Calculations on AlMe2Cl adsorbed on α-cristobalite SiO2(101) with 4.9 F per nm² (coverage 0.61 × 10¹⁴ cm⁻², molecular state) with RPBE-D3//r2SCAN+rVV10 (remark: not checked against measurements; counts from the monomer, though the vapour can be largely dimers) yield a ΔE_ads (negative means binding) of -0.44 eV. With DFT-r2SCAN, we obtain for an O atom (of a hydroxyl; neighbours Ga at 1.87 Å (which has 4 O), In at 2.22 Å (6 O); H at 0.980 Å; 0.98 Å from the defect) at interstitial H (charge +1; as a hydroxyl; nearest metals Ga at 2.4 Å, In at 2.7 Å, Ga at 2.8 Å, Zn at 2.9 Å and Ga at 2.9 Å) in amorphous InGaZnO4 of low density (5.53 g/cm³) (remark: not checked against measurements; a learned potential made the glass; without the cell's charged background, about 0.2 eV higher per unit of positive charge; with the core hole its sign may differ) an O 1s XPS binding energy shift (initial-state approximation) referenced to the mean of all O sites in the defect-free film of 0.84 eV and an initial-state contribution to the O 1s binding energy shift, referenced to the same atom with no defect present of 1.28 eV. With PBE0-D3(BJ)//ωB97X-D3(BJ), we obtain for the gas-phase dissociative ionization e⁻ + nPrNH2 → NH2CH2CH2 + CH3⁺ + 2 e⁻ (parent molecule: propylamine) a 0 K thermochemical limit for the reaction of 13.68 eV. With DFT-PBEsol, we obtain for the band of the antisymmetric Si-H stretch of SiH2 bonded to C and Ge (one mode per cell) at the reacting site after the step SiH3CH3(g) → SiH2CH3* + H* (at neighbouring atoms of two dimers in one row (bare Ge and bare Ge)) on clean Si(001)-2×1 (2.4 nm² cell) (remark: not checked against measurements; the product may have lower forms; rough, from few k-points) an in-plane IR intensity per cell (x + y) of 98 km/mol. With r2SCAN with HSE06 band edges, we obtain for a Cu interstitial defect (Cu_i) in normal spinel MgAl2O4 (remark: a lower state may be missing; such peaks were too low in GaN) a vertical emission energy for radiative electron capture by the +2 state of 3.43 eV. Calculations on the reaction H2O* → OH* + H* on Mo(110) precovered with 6.2 Br per nm² (1.12 nm² cell) with r2SCAN+rVV10//rev-vdW-DF2 (remark: the same calculation in rev-vdW-DF2 missed its lab check on clean surfaces' barriers) yield an energy barrier for the surface reaction from the adsorbed initial state of 0.61 eV, a reverse activation barrier from the separately adsorbed products of 1.89 eV and an ETS(covered) − ETS(clean), both relative to the gas phase of 0.25 eV. With ωB97M-V/SMD//B3LYP-D4, we obtain for OH⁻ attack on SiH3–OSiH3 (molecular model of HSQ) in water with cleavage of the Si–O bond (explicit solvation by 3 further H2O, 1 mol dm⁻³ etchant, by an associative mechanism) (remark: this method missed its lab check; rough, as its top isn't a saddle) a gas-phase electronic term ΔE‡_gas of the Gibbs energy of activation at 25 °C of -23.3 kJ mol⁻¹, an implicit-solvent correction to the activation free energy at 25 °C of 4.8 kJ mol⁻¹, a zero-point energy contribution to the Gibbs free energy of activation at 25 °C of 7.9 kJ mol⁻¹, a ΔH_therm contribution to ΔG‡(25 °C) of 1.4 kJ mol⁻¹ and an entropic contribution (−TΔS‡) to the Gibbs free energy of activation at 25 °C of 46.5 kJ mol⁻¹. With ωB97X-D3(BJ), we obtain for gaseous GeCl2(NEtMe) (name: dichloro(ethylmethylamido)germanium) a stockholder (Hirshfeld) charge on Ge of 0.34 e, a q_Hirshfeld per Cl atom of -0.17 e, a Hirshfeld partial charge on the ethylmethylamino group of 0.00 e, a Hirshfeld spin population on the Ge atom of 0.50, a Hirshfeld spin density on each chlorine atom of 0.12 and an integrated Hirshfeld spin density on the ethylmethylamido ligand of 0.26. Calculations on the first intermediate in the aqueous cleavage of the Si-N bond of Si(NH2)2-NH in the ring Si(NH2)2NH(SiH2NH) (a cluster model of silicon nitride) by water (3 further explicit waters, in pure water, associative path; at this point: adduct) with B3LYP-D4/C-PCM yield a Si(central)–N(leaving) bond length of 1.879 angstrom, a length of the new Si-O bond of 1.684 angstrom and an entering group–reaction centre–leaving group bond angle of 99 °. Calculations on the elementary step *AlH(N(CH3)2) → *Al(N(CH3)2) + *H on the Al/Rh termination of RhAl(110) with harmonic transition-state theory on RPBE//rev-vdW-DF2 yield a log10 of the rate constant of the forward reaction in s⁻¹ at 200 °C of 13.0, a log10 of the rate constant of the forward reaction in s⁻¹ at 300 °C of 13.0, a log10 of the rate constant of the forward reaction in s⁻¹ at 400 °C of 13.1 and a 300 °C reverse rate constant per site at unit coverages, log10(k/s⁻¹) of 12.3. Calculations on regular network Hf-O bond near the interface of a-InGaZn4O7 with an a-HfO2 overlayer (0.9 Å into the amorphous HfO2 from interface 1, total charge 0, reaction: Hf-O + H2 → Hf-H + H-O) with RPBE + transition-state theory with a kT/h prefactor (remark: one path at one site in one model; the reactants have a lower arrangement; not checked against measurements) yield a log₁₀ of the forward reaction rate (s⁻¹) including zero-point energy at 125 °C of 10.3 and a log₁₀ of the forward reaction rate (s⁻¹) including zero-point energy at 400 °C of 11.6. With DFT-r2SCAN, we obtain for interstitial H paired with F substituting for Cu in Cu (Fm-3m, #225) (supercell of 108 sites, d_pair = 4.36 Å, no host neighbors in common, CN(H–Cu) = 6) (remark: not checked against measurements) a binding energy Eb (positive values indicate an attractive interaction) of -0.014 eV. With r2SCAN+rVV10, we obtain for the reaction HfCl4 → HfCl3* + Cl* at a full inhibitor layer of benzotriazole (bound by benzotriazole → C6H5N3*; 1.9 per nm²), less one molecule per cell, on clean Ru(0001) surface (cell footprint 1.57 nm²) a q_Bader of the reacting Ru atom at the transition state of 0.11 e, a q_Bader of the reacting Hf atom at the transition state of 2.22 e and a q_Bader of the reacting Cl atom at the transition state of -0.56 e. Calculations on a vacancy–vacancy defect pair (VO–VO) in α-Al2O3 (R-3c, #167) (in the q = +2 charge state) with DFT-r2SCAN (remark: the vacancy's electrons may be shared out unevenly) yield an O Bader charge averaged over 4 atoms located 3.8 Å from the center of the defect of -1.69 e. Calculations on the gas-phase reaction SnCl3I → SnCl3 + I with PBE0-D3(BJ) yield a bond dissociation energy at 298 K (as an enthalpy) of 232.5 kJ mol⁻¹ and an entropy of reaction at 298 K and 1 bar of 137 J/(mol K). With DFT-HSE06, we obtain for interstitial H in amorphous In-Ga-Zn oxide (In:Ga:Zn = 4:2:3) (remark: a learned potential made the glass; not checked against measurements) a standard deviation among sites of the lowest single-hop oxygen-to-oxygen proton hopping barrier, charge state +1 of 0.28 eV.